DFT results

With MACE-MPA-0 (machine-learned potential), we obtain for monoclinic ZrRuGe2Si2 (space group C2, monoclinic) (-2% uniaxial strain along [010]) a V/N of 16 Å³/atom.
With MACE-MPA-0 (machine-learned potential), we obtain for VTiSi2 (space group Cmmm) (+3% uniaxial strain along [001]) a V/N of 14 Å³/atom.